1. NaHS (P4/nmm): DFT (PBE) density 1.40 g/cm³, cohesive energy 2.82 eV/atom; vs measured: NaHS (rhombohedral, R-3m): density = 1.79 g/cm³
2. LiCd13Ti6Cl38 (P1): r2SCAN+U+rVV10 (remark: the magnetic order is undecided) largest atomic moment 1.58 μB, magnetisation 0.04 T, size of the spin polarisation at Fermi level 34 %, lead of parallel spins over the best other order -1 meV per magnetic atom
3. TiVNi4Be2 (P4/mmm): DFT (r2SCAN) shear modulus 105 GPa, Young's modulus 266 GPa
4. stangersite (SnGeS3): DFT (PBE) net moment 0.00 μB/atom
5. Cu3Ni2S12 (P2/m): r2SCAN+rVV10 (remark: the magnetic order is undecided) net moment 0.13 μB/atom
6. Hf6InPb (P4/mmm): DFT (r2SCAN) volume 22.1 Å³/atom
7. SnF3 (Imma): DFT (PBE) energy of formation -2.35 eV/atom
8. HfOF2 (Pnma): r2SCANh calculated band gap 6.87 eV